Formula; Symmetry; System; Method; Remark; Result
TiN(001)–amorphous HfO2–TiN(001) junction with O added at an areal density of 5.2 nm⁻²; -; "added C atom (bonded to 1 N at 1.37 Å and 5 Ti at 2.08 to 2.24 Å; in the electrode's outer plane) at C on O's site (in the electrode's outer plane) in a stack"; PBEsol ΔSCF on r2SCAN geometries; "atoms' shifts narrowly missed their lab check; one small model of the interface; the stack has a lower, rebuilt form; includes a wider rearrangement of the stack; atoms move off their sites; the oxide's binding energies are probably too high"; C 1s core-electron binding energy (CEBE) from the Fermi level, with one-line calibration to experiment 283.67 eV
wurtzite gallium nitride; -; point defect N_i, charge +1, spin 1, about Cs symmetry, nucleus: Ga with 4 N at 1.90 to 1.96 Å, 1.96 Å from the atom with the most spin; PBEsol on HSE06 geometries; the isotropic part lacks core polarization; "A_iso(⁶⁹Ga) 66.2 MHz; anisotropic part (A∥ − a_iso)/2 of the ⁶⁹Ga hyperfine interaction 12.5 MHz"
F on O's site in amorphous InGaZnO4 of low density (4.75 g/cm³); -; at an O site originally bonded to Zn at 2.06 Å, In at 2.07 Å, In at 2.09 Å, Fermi level at the conduction band minimum, against ½F2 and ½O2; hybrid DFT (HSE06); "a learned potential made the glass; not checked against measurements; one site in one model"; "defect formation energy, q = +1 -0.93 eV; defect formation energy, q = -1 -1.07 eV"
Co/H/Si(100)-(2×1) (single Co adatom, one H per dimer atom); -; -; r2SCAN+rVV10; "this method missed its lab check on barriers; a lower route may have been missed; it lies within the top layers, so is no ordinary adatom"; surface migration energy by the hopping mechanism, easiest direction 1.735 eV
SiHN(CH3)2* → N(CH3)2* + SiH* on Si-terminated CoSi2(111); -; -; rev-vdW-DF2; this method missed its lab check; intrinsic activation energy of the surface step, from the adsorbed reactant 0.45 eV
clean C54 TiSi2(001) surface; -; "surface Ti atom (bonded to 8 Si, and to C of the adsorbate; level with the adsorbate-free surface's top heavy atom) beside reacted octafluorocyclobutane (split into F (on Ti), C4F5 (on Ti) and 2 × F (on Si and Ti)), 0.64 nm⁻² coverage"; PBEsol ΔSCF on r2SCAN+rVV10 geometries; "its lab check passed, but had no case like this; the thin slab distorts; the surface is metastable, as it has a lower form; other products may be lower"; Ti 2p3/2 binding energy shift relative to the substrate peak 0.50 eV
reaction SiH2(NH2)2(g) + e⁻ → SiH(NH2)2(g) + H⁻(g); -; -; ωB97M-V//ωB97X-D3(BJ); not checked against measurements; 0 K thermochemical threshold energy 3.23 eV
amorphous Ta2O5 with 4.7 OH/nm²; -; "reaction O-[C5H13O2Si]* + Ru(EtCp)2 → O-Ru(EtCp)* + [C5H13O2Si]EtCp (Ru(EtCp)2 = bis(ethylcyclopentadienyl)ruthenium) at a full inhibitor layer of trimethoxy(propyl)silane (bound by Si(nPr)(OMe)3 + H* → SiC5H13O2* + CH4O; 1.6 per nm²), cell footprint 1.27 nm²"; optB88-vdW//r2SCAN+rVV10; "not checked against measurements; one patch of a glass that a learned potential made; the slab has a lower form"; reaction energy to the fully separated products, referenced to the separated reactants 4.01 eV
bixbyite In2O3; Ia-3; Cr on In's site, C2-symmetric In site, charge +1, 2 unpaired electrons, no free-carrier scattering; r2SCAN + T-matrix and Boltzmann transport; "this method missed its lab check on dopants that give free carriers; the defect's scattering is probably a little low; leaves out scattering by the defect's spin or reorientation"; "phononic thermal conductivity at room temperature with 1 × 10¹⁷ defects per cubic centimeter 13.4 W m⁻¹ K⁻¹; kL (300 K, defect conc. 1e18 cm⁻³) 13.4 W m⁻¹ K⁻¹; lattice thermal conductivity κl (300 K, 1e19 defects/cm³) 13.3 W m⁻¹ K⁻¹; phonon thermal conductivity at room temperature and a defect density of 1 × 10²⁰ cm⁻³ 12.5 W m⁻¹ K⁻¹; phonon heat conductivity for 1 × 10²¹ defects per cubic centimeter at room temperature 9.32 W m⁻¹ K⁻¹"
an isolated pair of neutral C and Au atoms; -; lowest electronic state found, relative to the separate atoms; scalar-relativistic ωB97M-V; not checked against measurements; "E_int at R = 1.1 Å 26.04 eV; E_int at R = 1.2 Å 14.13 eV; E_int at R = 1.3 Å 6.859 eV; E_int at R = 1.4 Å 2.467 eV; E_int at R = 1.5 Å -0.111 eV; E_int at R = 1.6 Å -1.545 eV"
the gas-phase reaction AsH2(NEt2) → AsH3 + EtN=CHMe; -; -; CCSD(T)//PBE0-D3(BJ); not checked against measurements; one-step activation enthalpy at 298 K 324.9 kJ/mol
the gas-phase reaction SiCl3N(C(CH3)(NCH3))(CH3) → SiCl3N(C(CH3)(N))(CH3) + CH3; -; -; a collision-limit estimate on CCSD(T)//PBE0-D3(BJ) with Lindemann falloff; not checked against measurements; log10(k_max / s⁻¹) at 300 °C in 100 Pa N2, with k_max an upper bound on the rate constant -12.5
rock salt-type AlN:Lu (33.3% of cations); -; 0 GPa, Al32Lu16N48 quasirandom supercell, single configuration; DFT-PBEsol; the same calculation in r2SCAN+rVV10 missed its lab check; energy difference from the wurtzite phase, E − E_wurtzite 177.8 meV per formula unit
P on the Mo site at the coincidence interface between tetragonal MoSi2(110) and Ti-terminated TiN(111); -; 1 solute per 0.71 nm², 4:9 surface unit cell match, twist angle 0.1°, TiN strain 0.9% and 0.6%; DFT (r2SCAN); "this method missed its lab check; an idealized interface, with no sites tried inside the TiN; the conductor would break within itself first"; "Rice-Wang change in cleavage work per impurity atom (negative when embrittling), impurity left on the TiN side of the cleaved interface -2.54 eV; change in work of separation per unit area, solute on the TiN fracture surface -0.57 J m⁻²"
vacant O site in amorphous In–Zn oxide (In:Zn = 1:3); -; N = 153 atoms, sample 3; DD-PBE0; "a learned potential made the glass; not checked against measurements; the highest saddle's energy is only estimated"; long-range Em from the lowest-energy site in the +2 charge state 1.68 eV
the gas-phase dissociative electron attachment e⁻ + CH2OH → CH2 + OH⁻; -; parent molecule: hydroxymethyl radical; r2SCAN-D4//ωB97X-D3(BJ); not checked against measurements; 0 K thermochemical threshold energy 2.77 eV
FSG (SiOF) with 7 at.% F (modeled as Si36F8O68); -; reaction Si-O + HF → Si-F + H-O of one molecule with one Si-O bond, at one 1.62 Å bond picked for a low transition state, with the attacked Si bonded to 1 F and 3 O, and the leaving O to 2 Si at an angle of 122° to the bond, with the molecule beside it, before it reacts; r2SCAN+rVV10; the glass is a bond-switching model; "net charge on the attacked Si by Bader partitioning 3.27 e; Bader charge q(O) of the leaving atom -1.62 e; net atomic charge of the molecule's F from Bader analysis -0.81 e; net atomic charge of the transferred H from Bader analysis 0.76 e"
β-Si3N4 (0001) surface with NH2 and NH densities of 6.0 and 6.0 nm⁻², respectively; -; "reaction N-MoF5* + NH3 + NH3 → N-MoF4(NH2)* + NH3·HF (co-reactant's ligand exchange; following N-H* + MoF6 → N-MoF5* + HF; the grafted Mo is bonded to one N of the surface; one surface proton has also moved), cell cross-section 1.50 nm² parallel to the surface"; r2SCAN+rVV10; "this method missed its lab check on barriers; the relay never takes the proton"; "barrier height referenced to the adsorbed state 0.68 eV; energy of the transition state above the separated reactants -0.32 eV; reverse barrier from an intermediate 0.57 eV"
reaction SiO* → O* + Si* on Ru/Si-terminated CsCl-type RuSi(110); -; -; RPBE//rev-vdW-DF2; a pose that displaces a surface atom is lower; intrinsic activation energy of the surface step, from the adsorbed reactant 1.20 eV
reaction Mo(PhMe)2(g) + 28 N2O(g) → Mo(s) + 14 CO2(g) + 8 H2(g) + 28 N2(g); -; -; ωB97M(2) with measured sublimation enthalpies; the same calculation in ωB97M-V missed its lab check; ΔH_rxn(298 K) -83.01 eV
H_O (one H on an O site) in amorphous In-Ga-Zn oxide with In:Ga:Zn = 10:1:1; -; site-averaged; hybrid DFT (HSE06); "a learned potential made the glass; not checked against measurements; the RPA puts such levels lower in energy; leaves out sites that trap nothing, so probably too deep for the whole film; some of its traps are shallow in r2SCAN, and may ionise in a larger cell"; "(+1/−1) charge transition level below the CBM -1.07 eV; +1/-1 defect level depth below the conduction band edge (positive = below EC), after any hop to a lower-energy site in each charge state -1.27 eV"
monoclinic HfO2; P21/c; N on O's site next to interstitial F, charge -1, spin 1/2, on the O site with 3 Hf at a mean 2.08 Å, about C1 symmetry, nucleus: Hf with 7 O at 2.05 to 2.31 Å and 1 F at 2.20 Å, 4.19 Å from the atom with the most spin; PBEsol on HSE06 geometries; this charge is never the stable one; spin-up minus spin-down electron count in the atom's Voronoi cell 0.006 electrons
a-Ga-Zn-O (cation ratio Ga:Zn = 5:1); -; Ga atom (bonded to 5 O at 1.84 to 2.18 Å), defect-free, melt-quenched sample 2; LAK on r2SCAN geometries; "such values missed their lab check; a learned potential made the glass; the sign means little, as η is near 1"; C_Q (e²qQ/h) of ⁷¹Ga 15.7 MHz
elementary step CH2C* → CHC* + H* at the Al/Rh-terminated (110) surface of RhAl; -; -; RPBE//rev-vdW-DF2; -; intrinsic activation energy of the surface step, from the adsorbed reactant 1.05 eV